At the rev-vdW-DF2 level, the saddle-point configuration for an inward N hop at the (Al,Ir)-terminated IrAl(110) surface (the most weakly bound atom of an adsorbed layer of 5.9 N atoms/nm² (3 per cell), with the others left on the surface, between its most stable site up to 2.15 Å deep and that 2.15 to 4.3 Å deep) (remark: the layer reconstructs the surface, and other reconstructions may be lower) shows a maximum displacement d_max of any host atom in response to all N in the supercell of 0.75 angstrom and a total host strain energy E_strain from all N atoms in the cell of 2.65 eV.
According to DD-PBE0 on HSE06 geometries, Ir replacing In in bixbyite In2O3 (charge +3, spin 3/2, on the In site with 6 O at a mean 2.18 Å, about S6 symmetry) has a total indium spin population of 0.04 electrons, a total iridium spin population of 1.63 electrons and a total oxygen spin population of 1.33 electrons.